compound & case & functional & remark & result \\
\hline
bare rutile TiO2(110) & ordered monolayer of the amine C18H39N (R-NH2 → RNH2*, R = octadecyl), 3.49 molecules per nm², 2 per cell & r2SCAN+rVV10 on rev-vdW-DF2 geometries & this kind of calculation missed its lab check; sensitive to the slab's thickness; such changes were mostly too negative & WF shift vs. uncoated substrate (flat-band vacuum-level step) -2.17 eV \\
bare Ir(111) & ordered monolayer of C6H6O (R-OH → RO* + ½ H2, R = phenyl), 3.93 molecules per nm², 2 per cell & r2SCAN+rVV10 on rev-vdW-DF2 geometries & this kind of calculation missed its lab check; such changes were mostly too negative; a ring has leant over, and binds through its carbons & change in work function after coating (Δφ) -1.21 eV \\